DFT results

formula, symmetry, case, functional, remark, result
TiAuP (titanium gold phosphide), P3m1, -, r2SCAN+rVV10, -, formation energy -0.59 eV per atom
YC, Pna21, -, r2SCAN+rVV10, -, calculated band gap 0.00 eV
CoNbF6, P-1, -, r2SCAN+U, -, volume 12.7 Å³ per atom
MnCo3B4 (manganese cobalt boride), Pm, -, "r2SCAN+DMFT at 600 K with a fixed double counting, paramagnetic", -, paramagnet's gap by DMFT 0.0 eV; largest instantaneous local moment along one axis by DMFT 2.03 μB; paramagnet's largest lasting local moment along one axis by DMFT 0.74 μB
NaBaTaTcO6, F-43m, (100) surface, DFT (r2SCAN), may be polar, surface energy 1.26 J/m²
Y2PtAs2 (yttrium platinum arsenide), P63mc, -, DFT (r2SCAN), -, shear modulus 45 GPa; Young's modulus 117 GPa
Sc2Ir5AlB2 (scandium iridium aluminum boride), Pmmm, -, DFT (r2SCAN), -, shear modulus 77 GPa; Young's modulus 208 GPa
ScSe2 (scandium selenide), C2/m, -, G0W0@r2SCAN (with r2SCAN's spin-orbit coupling added), -, calculated least direct gap by G0W0 with spin-orbit coupling 2.06 eV; calculated excess of the least direct gap over the band gap by G0W0 with spin-orbit coupling 0.73 eV
IrZn4C3, P-3m1, -, DFT (r2SCAN), -, density 7.51 g/cm³; energy above competing phases 91 meV/atom; cohesive energy 4.55 eV/atom; states at Fermi level 0.19 per eV per atom
K2Na2Nb2VMoO12, P4mm, no spin, DFT (r2SCAN), -, volume 12.5 Å³ per atom
Cs4Fe2Mo2O11, P21/m, -, hybrid DFT (HSE06), -, calculated band gap 4.19 eV
Fe1 Ga2 Rh3 Ti1 Zn1, Pmm2, -, DFT (r2SCAN), -, largest atomic moment 2.32 μB; magnetisation 0.00 T; size of the spin polarisation at Fermi level 0.00 %; lead of parallel spins over the best other order -61 meV per magnetic atom